Compound & Space group & Theory & Result \\
\hline
Ba2Ca3Au2 & No. 12 & r2SCAN & elastic constant (C46) 0.3 GPa \\
Y5HfN6 & No. 12 & r2SCAN & elastic constant (C11) 373 GPa; elastic constant (C12) 92.7 GPa; elastic constant (C13) 93.9 GPa; elastic constant (C22) 371 GPa; elastic constant (C23) 93.4 GPa; elastic constant (C33) 372 GPa \\
Sr2PdPtZn & No. 44 & r2SCAN & elastic constant (C11) 115 GPa; elastic constant (C12) 39.1 GPa; elastic constant (C13) 56.8 GPa; elastic constant (C22) 94.5 GPa; elastic constant (C23) 34.6 GPa; elastic constant (C33) 105 GPa \\
LaNi2GeN & No. 63 & r2SCAN & elastic constant (C44) 60.1 GPa; elastic constant (C55) 96.3 GPa; elastic constant (C66) 79.2 GPa \\